Calculated properties

compound & space group & case & functional & remark & a$_{iso}$(⁶⁷Zn) [MHz] & b(⁶⁷Zn) (hyperfine convention A∥ = a + 2b) [MHz] \\
\hline
ZnO (zinc monoxide) & - & substitutional S on the O site, charge +1, spin 1/2, about C1 symmetry, nucleus: Zn with 3 O at 1.95 to 1.96 Å and 1 S at 2.27 Å, 2.27 Å from the atom with the most spin & r2SCAN on HSE06 geometries & this charge is never the stable one; not fully relaxed; probably depends on the cell's size; sensitive to the k-mesh; the isotropic part lacks core polarization & -5.87 & -0.91 \\
monoclinic InGaZnO$_{4}$ (indium gallium zinc oxide) & P2/m & pair made of an In vacancy and substitutional W on the In site, Ga and Zn ordered in rows, charge -1, spin 1/2, on the In site with 6 O at a mean 2.19 Å and the In site with 6 O at a mean 2.19 Å, about C1 symmetry, nucleus: Zn with 4 O at 1.96 to 2.03 Å, 3.58 Å from the atom with the most spin & DD-PBE0 on HSE06 geometries & sensitive to the k-mesh; the isotropic part lacks core polarization & 5.07 & 0.30 \\
wurtzite AlN & P63mc & Hf on Al's site next to Zn on Al's site, charge -1, spin 1/2, about Cs symmetry, nucleus: Zn with 4 N at 2.00 to 2.05 Å, part of the defect, 3.05 Å from the atom with the most spin & DD-PBE0 on HSE06 geometries & the isotropic part lacks core polarization & -0.15 & 0.07 \\